Simulation summary

monoclinic ZrO2 (P21/c, #14), Ti–Hf complex (Ti_Zr–Hf_Zr), charge -1, spin 1/2, about C1 symmetry, nucleus: Zr with 7 O at 2.06 to 2.29 Å, 3.43 Å from the atom with the most spin by r2SCAN on HSE06 geometries (remark: hardly checked against measurements for such a metal; the isotropic part is numerically unsure by about 3 MHz; the isotropic part lacks core polarization; in a test radical the isotropic part was over 25% off the all-electron value) => ⁹¹Zr Fermi contact term A_iso -3.57 MHz